## t-ZrO2 (110) slab in vacuum (P42/nmc, 12 cation layers), clean slab, indexed to a 3.6 × 3.6 × 5.2 Å bulk cell
LDA on r2SCAN+rVV10 geometries results
remark: not checked against measurements
relative energy of the parent bulk polymorph, referenced to bulk monoclinic P21/c: 54.7 meV per cation

## low quartz (silica), Pt_Si defect
r2SCAN with HSE06 band edges results
remark: a further charge may be stable
lowest value of q among the stable charge states: -4 e

## H2S adsorbate on the W-terminated face of bare WC(0001), adsorbed without dissociation, 1.14/nm²
r2SCAN+rVV10 results
remark: this method missed its lab check; at best metastable, as a reacted form is lower in r2SCAN+rVV10
adsorption energy, defined as E(adsorbate/surface) − E(surface) − E(free adsorbate): -1.28 eV

## amorphous In-Ga-Zn oxide (In:Ga:Zn = 1:1:4), Zn atom (bonded to 4 O at 1.94 to 2.02 Å), defect-free, quenched sample 3
HSE06 on r2SCAN geometries results
remark: such values missed their lab check; a learned potential made the glass
C_Q(⁶⁷Zn): 21.8 MHz